Calculated properties

1. AsS3 in No. 167: r2SCAN+rVV10, without spin-orbit coupling, over all directions electron effective mass 1.25 mₑ
2. AgBO2 in Cc: r2SCAN, without spin-orbit coupling, over all directions electron effective mass 0.86 mₑ
3. Ag32Cu15Ge2O4(PO4)15 in No. 1: r2SCAN, without spin-orbit coupling, over all directions electron effective mass 1.94 mₑ
4. Ba2SrAs2S6 in No. 9: r2SCAN, over all directions electron effective mass 2.26 mₑ
5. LiMgGaO3 in Cmc21: r2SCAN+rVV10 electron effective mass 0.38 mₑ
6. GeTeO5 in No. 14, carriers: electrons: HSE06 with spin-orbit coupling where it matters, over all directions electron effective mass 0.31 mₑ
7. SbO(SO4)F in No. 14: r2SCAN+rVV10 electron effective mass 0.64 mₑ
8. GeSi2O6 in No. 136: r2SCAN+rVV10, without spin-orbit coupling, over all directions electron effective mass 0.44 mₑ
9. Mg4Zn3O7 in I4/mmm: r2SCAN, without spin-orbit coupling, over all directions electron effective mass 0.30 mₑ
10. Cu3Sc2AlO6 in No. 167: r2SCAN, without spin-orbit coupling, over all directions electron effective mass 1.93 mₑ
11. AlGeAsO6 in No. 31: r2SCAN+rVV10 electron effective mass 0.35 mₑ
12. SrSmGaO4 in No. 33: r2SCAN, over all directions electron effective mass 0.46 mₑ
13. Ga2Si3O9 in No. 2, carriers: electrons: HSE06 with spin-orbit coupling where it matters, over all directions electron effective mass 0.40 mₑ
14. Sr2(AsO4)Cl in No. 57, carriers: electrons: HSE06 with spin-orbit coupling where it matters, over all directions electron effective mass 0.45 mₑ
15. Ga3Al2O6(AsO4) in No. 12: r2SCAN+rVV10 electron effective mass 0.38 mₑ
16. calcium acetylide-II: HSE06 with spin-orbit coupling where it matters, over all directions electron effective mass 0.47 mₑ
17. CsTbMgTe3 in No. 63: r2SCAN+rVV10 electron effective mass 0.52 mₑ
18. Cs4AuI3 in No. 229: r2SCAN+rVV10 electron effective mass 0.43 mₑ
19. zinc peroxide in No. 205: HSE06 with spin-orbit coupling where it matters, over all directions electron effective mass 1.86 mₑ
20. Be2Si3CN4 in No. 22: r²SCAN electron effective mass 0.36 mₑ
21. SrB5C2N2H3 in No. 36: r2SCAN, without spin-orbit coupling, over all directions electron effective mass 0.56 mₑ
22. Li2TeO4 in Pbcn: r2SCAN+rVV10 electron effective mass 0.63 mₑ
23. bismuth sodium titanate in No. 107: r2SCAN, without spin-orbit coupling, over all directions electron effective mass 1.16 mₑ
24. 8H-silicon carbide in No. 186: r2SCAN, without spin-orbit coupling, over all directions electron effective mass 0.40 mₑ [experiment: SiC (phase not stated): electron mass 0.6 m_e (mean value)]